Crystal; Space group; Theory; Result
orthorhombic Cd₂GeP₄; Pnma; DFT-HSE06; computed direct band gap 1.64 eV
beta-AlAu₂; -; DFT-r2SCAN; formation energy of the most stable exchange antisite pair 0.88 eV
NaCdAsO4; Pnma; DFT-r2SCAN; formation energy per atom -1.65 eV atom⁻¹
monoclinic Bi₃S₆Sb(1 0 2̄) surface; P2₁/m; DFT-r2SCAN; VBM depth below vacuum 5.46 eV